Simulation summary

Task: estimate the r2SCAN molecular dynamics result for the recoil ejection of F from the surface of Cl-terminated Si(111) (initially one Cl per surface Si) with 2.6 Cl atoms per nm² replaced by F (6.708 eV F recoil perpendicular to and away from the surface, site 0.45 Å below the outermost atom, 1 F–Si surface bond, cell area 1.15 nm², 0 K, one run).
Answer: potential energy gain after 6.86 fs 1.73 eV, potential energy gain after 15.3 fs 3.46 eV, potential energy gain after 24.26 fs 4.50 eV, potential energy gain after 38.11 fs 5.33 eV and potential energy gain after 55.44 fs 5.76 eV